| Formula | Space group | Theory | Result |
|---|---|---|---|
| copper thiochromite (CuCr2S4) | #227 | DFT-r2SCAN | a* 0.00 |
| Ba4Nb3O10 | I4/mmm | DFT-r2SCAN | L* value 26; a* 48; CIELAB b* -7; chroma C* 48 |